Nd3Cu4Ge4 (Immm) | r²SCAN | plasma frequency 3.04 eV | root-mean-square Fermi velocity 5.67 ×10⁵ m/s | ρλ 31.7 ×10⁻¹⁶ Ω m² | minimum plasma frequency 2.48 eV | maximum plasma frequency 3.72 eV | resistivity–mean free path product along the best axis 22.2 ×10⁻¹⁶ Ω m²
tetragonal NbPd5As (P4/mmm) | r²SCAN | plasma frequency 2.68 eV | root-mean-square Fermi velocity 2.59 ×10⁵ m/s | ρλ 19.4 ×10⁻¹⁶ Ω m² | minimum plasma frequency 2.09 eV | maximum plasma frequency 2.93 eV | resistivity–mean free path product along the best axis 15.7 ×10⁻¹⁶ Ω m²
L12 Pd3Sn (Pm-3m) | r²SCAN | plasma frequency 2.21 eV | root-mean-square Fermi velocity 3.81 ×10⁵ m/s | ρλ 45.9 ×10⁻¹⁶ Ω m²
orthorhombic UAl4 (Imma) | r²SCAN | plasma frequency 2.54 eV | root-mean-square Fermi velocity 3.84 ×10⁵ m/s | ρλ 31.6 ×10⁻¹⁶ Ω m² | minimum plasma frequency 2.06 eV | maximum plasma frequency 3.04 eV | resistivity–mean free path product along the best axis 23.6 ×10⁻¹⁶ Ω m²